Q: What does EV93 give for the (0 1 0) surface of Fe<sub>3</sub>Cr<sub>5</sub> in Cmmm, #65 (d<sub>slab</sub> = 7.9 Å) (remark: doubtful: the cells may be in different spin or electronic states, so their differences needn't come from the stated change)?
A: The work function is 4.3 eV.

Task: estimate the LDA result for the (0 0 1) surface of RuLiO<sub>3</sub> in P2<sub>1</sub>/m, #11 (d<sub>slab</sub> = 21.3 Å).
Answer: work function 6.2 eV

Q: What does r²SCAN+SOC give for the (0 1 0) surface of WGeAs in C2/m, #12 (d<sub>slab</sub> = 8.1 Å)?
A: The work function is 4.8 eV.

Q: What does PBEsol give for the (1 0 0) surface of BiPr<sub>2</sub>O<sub>2</sub> in I4/mmm, #139 (d<sub>slab</sub> = 5.9 Å)?
A: The work function is 2.8 eV.

Q: What does SOGGA give for the (101) surface of V5RhPt4 in P4/mmm (10.6 Å film)?
A: The work function is 4.5 eV.

Q: What does rev-vdW-DF2 give for the (1 0 1) surface of Sn<sub>2</sub>Rh in I4/mcm, #140 (d<sub>slab</sub> = 6.4 Å)?
A: The work function is 4.5 eV.

Task: estimate the r2SCAN result for the (10-10) surface of MoTa<sub>5</sub> in P-3m1, #164 (d<sub>slab</sub> = 8.0 Å).
Answer: work function 3.8 eV

Task: estimate the N12 result for the (100) surface of Nb2Fe in I4/mmm (7.8 Å film).
Answer: work function 3.6 eV

Task: estimate the vdW-DF-cx result for the (100) surface of Y5PtS4 in I4/mmm (7.8 Å film).
Answer: work function 2.7 eV

Task: estimate the optB88-vdW result for the (1 0 0) surface of AgAuPd in C2, #5 (d<sub>slab</sub> = 9.2 Å).
Answer: work function 5.2 eV

Task: estimate the PBEsol result for the (1 0 0) surface of Al<sub>2</sub>Cu<sub>2</sub>Ag in P4/mbm, #127 (d<sub>slab</sub> = 10.7 Å).
Answer: work function 4.5 eV

Task: estimate the HSE06 result for the (1 0 0) surface of Zn<sub>2</sub>IrMg<sub>2</sub> in C2/c, #15 (d<sub>slab</sub> = 9.1 Å).
Answer: work function 2.6 eV

Q: What does HSEsol give for the (1 1 0) surface of AuSc in Pm-3m, #221 (d<sub>slab</sub> = 4.7 Å)?
A: The work function is 3.9 eV.

Task: estimate the r2SCAN result for the (1 1 0) surface of Co<sub>4</sub>Fe in I4/m, #87 (d<sub>slab</sub> = 4.4 Å).
Answer: work function 4.1 eV

Task: estimate the MS1 result for the (1 0 0) surface of PdSrP in I4<sub>1</sub>md, #109 (d<sub>slab</sub> = 10.5 Å).
Answer: work function 3.2 eV

Q: What does r2SCAN give for In substituting for V in a sheet of HfVS2Se2 (1 in 6)?
A: The work function is 6.0 eV.

Task: estimate the r2SCAN result for the (0 1 0) surface of MoPt2-type Pt<sub>2</sub>W (d<sub>slab</sub> = 9.9 Å).
Answer: work function 5.1 eV

Q: What does HSE06 give for the (1 0 0) surface of GaSc<sub>5</sub>Te<sub>4</sub> in I4/m, #87 (d<sub>slab</sub> = 9.1 Å)?
A: The work function is 3.2 eV.

Q: What does LDA give for the (1 0 0) surface of BiZnTi in I4/mmm, #139 (d<sub>slab</sub> = 12.5 Å)?
A: The work function is 3.8 eV.

Task: estimate the HSE06 result for the (1 0 0) surface of ZrLaAs in P4/nmm, #129 (d<sub>slab</sub> = 10.4 Å).
Answer: work function 3.2 eV

Task: estimate the N12 result for the (1 0 0) surface of IrFeYSi<sub>2</sub> in I-4m2, #119 (d<sub>slab</sub> = 4.0 Å).
Answer: work function 3.8 eV

Q: What does HSE06+D3(BJ) give for a 2D form of Ti<sub>2</sub>CF<sub>2</sub> in P-3m1, #164 (3 layers thick)?
A: The work function is 4.5 eV.

Q: What does vdW-DF2 give for the (100) surface of Y2IrNiAl in Imm2 (6.2 Å film)?
A: The work function is 3.7 eV.

Q: What does r2SCAN give for the (0 1 0) surface of AlTi<sub>2</sub> in Pnma, #62 (d<sub>slab</sub> = 9.0 Å)?
A: The work function is 4.4 eV.